First-principles data

fivefold site on the (100) surface of ScF3, ligand transfer F* + Al(C2H5)3 → C2H5* + AlF(C2H5)2, which hands C2H5 to a top Sc atom (originally bonded to 5 F), 1.62 nm² slab cell by r²SCAN+rVV10 (remark: the product has a lower form) → new carbon–scandium bond length in the product 2.27 Å